Calculated properties

When an O atom (bonded to 2 In and 2 Ga at 1.85 to 2.43 Å) in amorphous InGaZnO₄ (pristine, quenched model 6) is calculated with HSE06 on r2SCAN geometries (remark: such values missed their lab check; a learned potential made the glass), the quadrupole coupling C_Q of ¹⁷O is 3.46 MHz.